{"formula": "NaCl-type AlN with Si on 18.8% of cation sites, compensated by 6.25% cation-site vacancies", "case": "stress-free, one quasi-random Al36Si9N48 cell", "xc": "r2SCAN+rVV10", "effective coordination number of Al": 5.8, "mean bond length of Al [Å]": 2.004, "effective coordination number of Si": 5.5, "mean bond length of Si [Å]": 1.895, "effective coordination number of N": 5.4, "mean bond length of N [Å]": 1.979}
{"formula": "a-InGaZnO (In:Ga:Zn = 4:2:3)", "case": "96 O atoms, defect-free, quenched sample 1", "xc": "DFT (r2SCAN)", "remark": "not checked against measurements; a learned potential made the glass", "mean initial-state O 1s binding-energy shift (of the 3 bonded to 3 In and 1 Ga, relative to the mean of all) [eV]": 0.34, "mean initial-state O 1s binding-energy shift (of the 15 bonded to 3 In and 1 Zn, relative to the mean of all) [eV]": 0.05, "mean initial-state O 1s binding-energy shift (of the 3 bonded to 4 In, relative to the mean of all) [eV]": 0.10, "mean initial-state O 1s binding-energy shift (of the 6 bonded to 1 In and 2 Ga, relative to the mean of all) [eV]": 0.07, "mean initial-state O 1s binding-energy shift (of the 5 bonded to 1 In, 2 Ga and 1 Zn, relative to the mean of all) [eV]": 0.21, "mean initial-state O 1s binding-energy shift (of the 9 bonded to 1 In, 1 Ga and 1 Zn, relative to the mean of all) [eV]": -0.24}
{"formula": "amorphous In-Ga oxide (In:Ga = 1:1)", "case": "Ga atom (with a share of the trapped electrons; neighbours O at 1.89, 1.90 and 1.92 Å; nearest metal Ga at 2.50 Å; 1.72 Å from the defect) at an O vacancy (charge 0; the missing O was bonded to 3 Ga; nearest metals Ga at 1.5 Å, Ga at 1.7 Å, Ga at 2.5 Å, In at 3.0 Å and Ga at 3.3 Å)", "xc": "DFT (r2SCAN)", "remark": "such values missed their lab check; a learned potential made the glass", "quadrupole coupling C_Q of ⁷¹Ga [MHz]": 14.6, "field-gradient asymmetry η": 0.79}
{"formula": "Ru", "sg": "P63/mmc", "case": "interstitial O at the I2 stacking fault on (0001)", "xc": "PBEsol on r2SCAN geometries", "remark": "not checked against measurements", "segregation energy (on the lowest site in the fault, negative if bound) [eV]": -1.094}
{"formula": "amorphous Si3N4 with 4.3 NH2 and 4.3 NH per nm²", "case": "surface N atom (bonded to 2 H and Si, and to Sn of the adsorbate; donating 2 H bonds to N; 0.9 Å below the adsorbate-free surface's top heavy atom) beside intact adsorbed Sn(NMe2)4, coverage 0.86 per nm²", "xc": "HSE06 ΔSCF on r2SCAN+rVV10 geometries", "remark": "its lab check passed, but had no case like this; one small patch, and a learned potential made the glass; the surface is metastable, as it has a lower form; partly dissociated, with a bond stretched by over 18%; a bond of the surface opens", "core-level N 1s binding energy (from the vacuum level of the adsorbate-free surface, calibrated to one measured line) [eV]": 402.97, "core-level N 1s binding-energy shift (relative to the substrate's own line) [eV]": 1.90}
{"formula": "amorphous SiO2 with 4.1 OH per nm²", "case": "Co atom (in a molecule with no bond to the surface; bonded to 5 C and Co; one of 2 alike) of intact adsorbed dicobalt hexacarbonyl tert-butylacetylene, coverage 0.69 per nm²", "xc": "r2SCAN on r2SCAN+rVV10 geometries", "remark": "one small patch, and a learned potential made the glass; the surface is metastable, as it has a lower form", "Bader charge of Co (ground state) [e]": 0.57, "Bader charge of Co (with the core hole, counting its charge) [e]": 0.40, "adsorbate's gain of Bader electrons with the core hole (which overstates the charge transfer)": 0.05, "range of the initial-state Co 2p3/2 shifts over the like atoms (highest less lowest) [eV]": 0.10}
{"formula": "hydroxylated monoclinic HfO2(-111) (2.3 terminal OH and 2.3 bridging OH per nm²) with adsorbed N2O", "case": "coverage 0.76 per nm², intact", "xc": "r2SCAN+rVV10", "remark": "not checked against measurements", "adsorption energy (negative if bound) [eV]": -0.62}
{"formula": "Ga vacancy with added 2 H near the interface of amorphous SiO2 on amorphous InGaZnO4 (model 2)", "case": "2.4 Å into the amorphous InGaZnO4 from interface 1", "xc": "HISS", "remark": "one site in one model; a metastable level in HSE06; includes a wider rearrangement of the stack; the same calculation in HSE06 missed its lab check", "transition level above valence band of amorphous InGaZnO4 (0/-1) [eV]": 1.07}
{"formula": "cleavage of the Si-N bond in Si(NH2)F2-NHSiH3 (a Si3N4 model cluster) by aqueous F⁻", "case": "3 further explicit waters, etchant at 1 mol/L, associative path", "xc": "DLPNO-CCSD(T)/CBS//B3LYP-D4 plus ωB97M-V/SMD solvation", "remark": "this method missed its lab check", "Gibbs energy of the reactant complex relative to the separated reactants (25 °C) [kJ/mol]": 29.1, "Gibbs energy of the first transition state relative to the separated reactants (Si-O forms, 25 °C) [kJ/mol]": 58.5, "Gibbs energy of the first intermediate relative to the separated reactants (adduct, 25 °C) [kJ/mol]": 34.7, "Gibbs energy of the second transition state relative to the separated reactants (2 H transfers, 25 °C) [kJ/mol]": 61.6, "Gibbs energy of the second intermediate relative to the separated reactants (adduct, 25 °C) [kJ/mol]": 27.0, "Gibbs energy of the third transition state relative to the separated reactants (2 H transfers, 25 °C) [kJ/mol]": 31.1}
{"formula": "interstitial H in amorphous In-Ga-Zn oxide (In:Ga:Zn = 2:3:1)", "xc": "HSE06 (relaxed in HSE06)", "remark": "a learned potential made the glass; not checked against measurements; in r2SCAN it would probably ionise first at some sites", "standard deviation over sites of the lowest single-hop barrier (charge -1, H moves among the metals) [eV]": 0.36}
{"formula": "bare RuAl(110) surface", "case": "Si atom (bonded to 2 N and 2 C) of intact adsorbed SiMe2(NMe2)2, coverage 1.00 per nm²", "xc": "r2SCAN ΔSCF on r2SCAN+rVV10 geometries", "remark": "its lab check passed, but had no case like this; the hole is probably overscreened in this small cell", "core-level Si 2p3/2 binding energy (from the Fermi level, calibrated to one measured line) [eV]": 101.88}
{"formula": "gaseous Al(SiCl3)Cl2", "case": "name: dichloro(trichlorosilyl)aluminium", "xc": "ωB97M-V//ωB97X-D3(BJ)", "root-mean-square radius of the orbital emptied by vertical ionization [Å]": 2.4}
{"formula": "elementary step CH2OH* → CH2* + OH* on TiN(100) with mixed N/Ti termination", "xc": "RPBE//rev-vdW-DF2", "remark": "not checked against measurements", "reaction energy (each species adsorbed separately) [eV]": -0.18}
{"formula": "activated complex through which SiCl4 and Si2H6 exchange ligands in the gas phase to form SiHCl3 and SiH3SiH2Cl", "case": "singlet path", "xc": "ωB97X-D3(BJ)", "Si-Cl distance (forming bond) [Å]": 2.39, "Si-Cl Mayer bond order (forming bond)": 0.55}
{"formula": "Si2N2O (disilicon dinitride oxide)", "sg": "#36", "case": "Si vacancy, charge -3, spin 1/2, about C1 symmetry, nucleus: O with 2 Si at 1.61 to 1.67 Å, 2.73 Å from the atom with the most spin", "xc": "hybrid DFT (HSE06)", "principal ¹⁷O hyperfine value (smallest in size) [MHz]": -3.20, "principal ¹⁷O hyperfine value (middle in size) [MHz]": -3.33, "principal ¹⁷O hyperfine value (largest in size) [MHz]": -8.83, "core-polarization part of the isotropic ¹⁷O hyperfine coupling [MHz]": 1.19}
{"formula": "IrF6/Ir(111) adsorption system", "xc": "detailed balance with unit sticking on r2SCAN+rVV10//rev-vdW-DF2", "remark": "the same calculation in rev-vdW-DF2 missed its lab check on binding energies", "log10 of the desorption rate constant in s⁻¹ (200 °C)": -14.3, "log10 of the desorption rate constant in s⁻¹ (300 °C)": -9.1, "log10 of the desorption rate constant in s⁻¹ (400 °C)": -5.5}
{"formula": "solid Rh(C5Me5)(cod)", "case": "molecular crystal, space group P21/c, 4 formula units per primitive cell, hypothetical packing copied from the Co analogue", "xc": "rev-vdW-DF2", "remark": "this method missed its lab check on differences between like compounds; melting and decomposition are ignored; this method overstates metal-organics' vapor pressures, on average over tenfold; a very soft mode may overstate the entropy and pressure; this functional's sublimation energies depend on the pseudopotentials", "log10 of the vapor pressure in Pa (25 °C)": -2.2, "log10 of the vapor pressure in Pa (75 °C)": 0.4, "log10 of the vapor pressure in Pa (125 °C)": 2.4, "log10 of the vapor pressure in Pa (175 °C)": 3.9, "sublimation temperature at a vapor pressure of 1 Torr [K]": 390}
{"formula": "second transition state in the aqueous cleavage of the Si-O bond of Si(CH3)3-OH (a cluster model of a low-k organosilicate) by F⁻", "case": "3 further explicit waters, etchant at 1 mol/L, associative path; at this point: Si-O breaks", "xc": "ωB97M-V/SMD//B3LYP-D4", "Si-O Wiberg bond order (bond to the leaving group)": 0.09, "intrinsic atomic orbital charge on the central Si [e]": 1.63, "intrinsic atomic orbital charge on the leaving O [e]": -0.94}
{"formula": "Sc_Al at the 180° domain wall parallel to (21-30) in hexagonal wurtzite AlN", "case": "an IDB* with a kink every 2½ cells, whose step moves those kinks, at +4% biaxial strain across the polar axis, charge 0, one defect per 83 Å² of wall", "xc": "LDA on r2SCAN+rVV10 geometries", "remark": "not checked against measurements", "barrier for the wall to step through the defect (easier direction) [eV]": 0.445, "barrier for the wall to step through the defect (harder direction) [eV]": 0.450, "highest overall climb for the wall to pass the defect (easier direction) [eV]": 0.761, "highest overall climb for the wall to pass the defect (harder direction) [eV]": 0.795, "barrier for the same area of wall without the defect [eV]": 0.598}
{"formula": "SiGe (F-43m) with Sb on 6.25% of the Si sites (1.5×10²¹ cm⁻³)", "case": "ordered alloy, periodic array of neutral dopants, at the undoped r2SCAN lattice, no spin-orbit coupling", "xc": "TASK on r2SCAN geometries", "remark": "the same calculation in HSE06 missed its lab check; the sampled k-points may miss some valleys", "Fermi level above the valence band edge [eV]": 1.412, "optical effective mass of the electrons [m_e]": 0.383, "unscreened plasma energy [eV]": 2.30}
{"formula": "self-standing TiO2(210) film of 2 cationic layers derived from the bulk brookite structure", "case": "indexed on a 9.2 × 5.4 × 5.1 Å cell, bare", "xc": "one-shot HSE06 on r2SCAN+rVV10 orbitals and geometries", "remark": "this method missed its lab check; the k-mesh can miss a band edge", "ionisation energy (from the bulk band edge, mean of both faces) [eV]": 7.97}
{"formula": "diamond cubic elemental silicon", "sg": "#227", "case": "Al interstitial, charge +2, spin 1/2, about Td symmetry, nucleus: Si with 4 Si at 2.35 to 2.36 Å, 4.54 Å from the atom with the most spin, mean of 12 alike", "xc": "hybrid DFT (HSE06)", "remark": "the isotropic part lacks core polarization", "principal ²⁹Si hyperfine value (smallest in size) [MHz]": -2.12, "principal ²⁹Si hyperfine value (middle in size) [MHz]": -2.24, "principal ²⁹Si hyperfine value (largest in size) [MHz]": -5.07}
{"formula": "CH3C(C)C(CH)CH3* ⟶ CH3C(C)CCH3* + CH* dissociation on the mixed Ru/Si-terminated (110) facet of RuSi (CsCl type)", "xc": "harmonic transition-state theory on optB88-vdW//rev-vdW-DF2", "remark": "the same calculation in rev-vdW-DF2 missed its lab check on barriers", "log10 of the forward rate constant in s⁻¹ (200 °C)": 0.3, "log10 of the forward rate constant in s⁻¹ (300 °C)": 2.7, "log10 of the forward rate constant in s⁻¹ (400 °C)": 4.3, "log10 of the backward rate constant in s⁻¹ (300 °C, per site at unit coverages)": 4.1}
{"formula": "the aqueous cleavage of the Ge-Si bond of Ge(OSiH3)2(SiH3)-SiH3 (a cluster model of SiGe under its native oxide) by HF", "case": "3 further explicit waters, etchant at 1 mol/L, associative path", "xc": "r2SCAN-D4/SMD//B3LYP-D4", "remark": "this method missed its lab check; the change with temperature is unreliable; ωB97M-V's barriers for Ge and SiGe are far above those from measured etch rates", "log10 of the Eyring rate per bond in s⁻¹ (80 °C, 1 mol/L of etchant)": -10.8}